Calculated properties

Within HSE06-D3(BJ)//r²SCAN+rVV10, the reaction O-[C4H12NSi]* + MoCp2H2 → O-MoH(C5H5)2* + [C4H12NSi]H (MoCp2H2 = bis(cyclopentadienyl)dihydridomolybdenum) at a full inhibitor layer of bis(dimethylamino)dimethylsilane (bound by SiMe2(NMe2)2 + H* → SiC4H12N* + C2H7N; 2.1 per nm²), less one molecule per cell, on amorphous SiO2 with 4.1 OH per nm² (1.45 nm² cell) (remark: not checked against measurements; an unconfirmed saddle; one patch of a glass that a learned potential made; the reference layer relaxed to a lower form; the slab has a lower form) is found to have an E_TS − E(separated reactants) of 2.33 eV and an E_a from the adsorbed state of 3.21 eV.